Calculated properties

Task: estimate the revTPSS result for Co₂Pt₃PdNi₂ [Pmm2, orthorhombic].
Answer: density of states N(E) averaged over approximately EF ± 0.2 eV 1.106 states/eV per atom, near-EF spin polarization -60.81 % and highest spin magnetic moment among all atomic sites 2.004 μB

Task: estimate the MACE-MPA-0 (machine-learned potential) result for AuGaAsCl [I2₁2₁2₁, orthorhombic].
Answer: Hill-averaged shear modulus GH 9.95 GPa, VRH Young's modulus 26.13 GPa, isotropic Poisson ratio (VRH) 0.313, polycrystalline longitudinal sound velocity 2.581 km s⁻¹, isotropic aggregate VS 1.347 km s⁻¹ and θD from elastic constants 146.8 K

Task: estimate the PBE result for TiMo [Cmmm, orthorhombic].
Answer: density of states N(E) averaged over approximately EF ± 0.2 eV 1.210 states/eV per atom and average Fermi velocity 4.418 10⁵ m/s

Q: What does PW91 give for Si₂CGe [Pm, monoclinic] (pressurized to 4.5 GPa)?
A: The mean atomic volume is 15.4 A^3/atom.

Task: estimate the PBEsol result for Au3Hg2 [C2/m].
Answer: formation energy from the elements 0.05 eV per atom

Q: What does PBEsol give for a two-dimensional crystal of tantalum disulfide?
A: The a-axis lattice constant is 3.327 angstrom, the mean nearest-neighbour (NN) spacing is 2.457 angstrom, the thickness excluding van der Waals radii is 3.066 angstrom, the minimum first-shell distance around S is 2.457 angstrom and the maximum first-shell bond length around sulfur is 2.457 angstrom.

Q: What does PBEsol give for TiWN2 [R-3m] (at 3 GPa)?
A: The a-axis lattice constant is 2.970 angstrom, the lattice parameter c is 14.97 angstrom, the density is 11.31 g/cm^3, the mean nearest-neighbour (NN) spacing is 2.104 angstrom, the minimum first-shell distance around Ti is 2.086 angstrom and the maximum first-shell bond length around titanium is 2.086 angstrom.

Q: What does PBEsol give for SiSe2 [I-42d]?
A: The lowest zone-center optical phonon frequency (negative if imaginary) is 65.05 cm^-1, the mean high-frequency relative permittivity is 6.838, the zero-frequency electronic refractive index (directional average) is 2.615 and the birefringence Δn (ne − no) is 0.021.

Task: estimate the PET-OMat-S (machine-learned potential) result for Y₃AlO₆ [Cm, monoclinic] (pressurized to 4 GPa).
Answer: mean atomic volume 13.8 A^3/atom

Q: What does PBE give for Nb₂VN₃ [Cm, monoclinic]?
A: The mean atomic volume is 10.2 A^3/atom.

Q: What does PET-OMat-S (machine-learned potential) give for HfWO₄ [Pc, monoclinic]?
A: The Hill-averaged shear modulus GH is 84.73 GPa, the VRH Young's modulus is 219.5 GPa, the isotropic Poisson ratio (VRH) is 0.295, the polycrystalline longitudinal sound velocity is 5.424 km s⁻¹, the isotropic aggregate VS is 2.922 km s⁻¹ and the θD from elastic constants is 425.5 K.

Task: estimate the PBEsol result for ZrTaNb2N4 [R-3m].
Answer: a-axis lattice constant 3.128 angstrom, lattice parameter c 30.59 angstrom, density 9.879 g/cm^3 and mean nearest-neighbour (NN) spacing 2.193 angstrom